When Ba<sub>2</sub>PuHfN<sub>4</sub> (space group P4mm) is calculated with r2SCAN, the mean electron mass is 2.00 electron masses.
When Hg<sub>2</sub>PBr (space group Pmma) is calculated with HSE06, the calculated least direct gap is 1.95 eV, the calculated band gap with spin-orbit coupling is 1.98 eV and the calculated least direct gap with spin-orbit coupling is 2.01 eV.
When CuAuIn2 (space group Amm2) is calculated with r2SCAN, the states at Fermi level with spin-orbit coupling is 0.31 per eV per atom.
When C<sub>18</sub>H<sub>20</sub>N<sub>2</sub>NiO<sub>4</sub> (space group P-1) is calculated with r2SCAN+rVV10, the calculated band gap is 1.76 eV.
When TiCoB (space group P-62m) is calculated with r2SCAN, the interband ε2 (3 eV) is 24 and the interband ε2 (5 eV) is 9.4.
When Li<sub>2</sub>PaF<sub>6</sub> (space group P-31m) is calculated with HSE06, the sizes of the largest moments within atomic spheres (Pa) is 0.80 μB.
When yttrium oxide iodide (space group P4/nmm) is calculated with r2SCAN, the r2SCAN gap without the coupling is 3.89 eV.
We ran r2SCAN+rVV10 shifted to the HSE06 gap on Na<sub>2</sub>Cd<sub>2</sub>Se<sub>2</sub>S (space group C2/m) and found that its calculated onset above band gap is 0.08 eV, its onset of direct absorption at 10 per μm is 3.25 eV, its direct absorption at 589 nm is 0.00 per μm and its efficiency of an ideal solar cell 0.5 μm thick by direct absorption is 16.3 %.
We ran r2SCAN on NASICON-type LZP (space group R-3c) and found that its mean Bader basin volume (Li) is 4.2 Å³, its mean Bader basin volume (Zr) is 10.0 Å³, its mean Bader basin volume (P) is 2.8 Å³ and its mean Bader basin volume (O) is 17.3 Å³.
When ScNb5C6 (space group C2/m) is calculated with r2SCAN, the absorption of a small sphere in water (400 to 700 nm) is 14 μm²/μm³ and the absorption of a small sphere in water (700 to 1350 nm) is 9.1 μm²/μm³.
We ran r2SCAN+U+rVV10 on TlCrCl<sub>3</sub> (space group Pnma) and found that its field gradient Vzz (Tl) is -4.16 ×10²¹ V/m², its field gradient's asymmetry (Tl) is 0.12, its field gradient Vzz (Cr) is 8.73 ×10²¹ V/m², its field gradient's asymmetry (Cr) is 0.07, its quadrupole coupling size (Cr) is 31.6 MHz and its highest NQR line (Cr) is 15.8 MHz.
When CaPdCuAl (space group R3m) is calculated with r2SCAN, the reflectance (450 nm) is 52 %, the reflectance (550 nm) is 63 %, the reflectance (633 nm) is 69 % and the reflectance (650 nm) is 70 %.
When HfCoPdZn (space group F-43m) is calculated with r2SCAN (remark: metallic, and in good metals electrons carry most of the heat), the bulk over shear modulus is 2.72, the longitudinal sound speed is 4.54 km/s, the transverse sound speed is 2.26 km/s, the mean sound speed is 2.53 km/s, the Debye temperature is 306 K and the minimum lattice thermal conductivity is 0.83 W/(m K).
When EuZnGeS4 (space group Fddd) is calculated with r2SCAN, the states at the Fermi level per eV per atom of its element (Eu 5d) is 0.038, the states at the Fermi level per eV per atom of its element (Eu 4f) is 2.73, the states at the Fermi level per eV per atom of its element (Zn 3d) is 0.002, the states at the Fermi level per eV per atom of its element (Ge 4s) is 0.066, the states at the Fermi level per eV per atom of its element (Ge 4p) is 0.026 and the states at the Fermi level per eV per atom of its element (S 3p) is 0.037.
We ran r2SCAN on CaAu2Al (space group P63/mmc) and found that its energy of formation is -0.70 eV per atom.
When ordered BiAs<sub>0.5</sub>P<sub>0.5</sub> (space group R3m) is calculated with r2SCAN+rVV10, the plasma frequency is 1.51 eV, the rms Fermi velocity is 4.79 ×10⁵ m/s, the resistivity times mean free path is 110 ×10⁻¹⁶ Ω m², the lowest plasma frequency is 1.40 eV, the highest plasma frequency is 1.56 eV and the resistivity times mean free path along best axis is 102 ×10⁻¹⁶ Ω m².